Simulation summary

Within HSE12, ScPt2 (Fddd) is found to have a mean density of states in a window of roughly ±0.4 eV centred on E_F of 0.253 states/eV per atom.
Within r2SCAN+D3(BJ), P substituting for As (6-fold site) in CuAs3O8 (C2/m) (1 in 12) is found to have a computed largest eigenvalue gap in the neighborhood of the Fermi level of 0.296 eV and a computed electronic gap between occupied and empty levels of 0.296 eV.
Within HSE12, the neutral point defect V_In (next to 2 Hg and 4 Te) in Hg1 In4 Te3 (P2/c, monoclinic) (32-atom cell) is found to have a mean density of states in a window of roughly ±0.4 eV centred on E_F of 0.295 states/eV per atom.
Within HISS, a (100)-oriented Ag2 Au3 In1 surface (Pmmn, orthorhombic) (7.2 Å film) (remark: doubtful) is found to have a mean density of states in a window of roughly ±0.2 eV centred on E_F of 0.257 states/eV per atom.
The neutral point defect Te_Se in a sheet of As2 Se1 Te2 (60-atom cell) was studied in LAK, where its CBM depth below vacuum equals 3.91 eV.
Be1 Mg1 Po2 (P-4m2, tetragonal) was studied in DFT (PBEsol), where its cell volume per atom equals 30.2 Å3/atom.
Within DFT (PBEsol), the point defect Au_Mg (13-fold site) in Ag2 Mg3 Rh1 (P4/mmm, tetragonal) (1 in 12) is found to have a mean density of states in a window of roughly ±0.4 eV centred on E_F of 0.327 states/eV per atom.
The (11-20) surface of V2Ru (P-3m1) (10.3 Å film) was studied in HSE06 hybrid DFT (remark: doubtful: it includes the strain energy of another functional's geometry), where its surface energy σ equals 3.10 J/m2.
ordered ZrIBr0.25Cl0.75 (P1, triclinic) was studied in rVV10, where its harmonic average of the effective mass of holes over crystal directions equals 1.068 m_e, its G_VRH equals 14.38 GPa, its Young's modulus E in the Hill approximation equals 36.56 GPa, its maximum phonon frequency at Γ (simulation cell) equals 293.3 cm⁻¹, its enthalpy of mixing ΔH_mix from the Cm end members ZrICl and ZrIBr equals 0.851 meV/atom and its ν_H equals 0.271.
The (100) surface of BaCuSeF (P4/nmm) (6.2 Å film) was studied in vdW-DF2 (remark: doubtful: it includes the strain energy of another functional's geometry), where its surface energy σ equals 0.52 J/m2.
Within r2SCAN meta-GGA, the (001) surface of orthorhombic YFeO3 (Pnma) (10.3 Å film) (remark: doubtful) is found to have a CBM depth below vacuum of 3.76 eV.
Within r2SCAN meta-GGA, a (001)-cut slab of Sr1 Zn1 (about 12 Å thick, with Cd for the outermost Zn) is found to have a mean density of states in a window of roughly ±0.2 eV centred on E_F of 0.859 states/eV per atom.